Computed values

When a surface Hf atom (bonded to 6 O, and to I of the adsorbate; 1.6 Å below the adsorbate-free surface's top heavy atom; one of 3 alike) beside intact adsorbed HfI4 on hydroxylated monoclinic HfO2(-111) surface (2.3 terminal OH/nm², 2.3 bridging OH/nm²) (0.76 nm⁻² coverage) is calculated with HSE06 ΔSCF on r2SCAN+rVV10 geometries (remark: its lab check passed, but had no case like this; at best metastable, as a reacted form is lower; a bond of the surface opens; less sure for a transition metal in a compound), the Hf 4f7/2 binding energy shift relative to the substrate peak is 0.20 eV.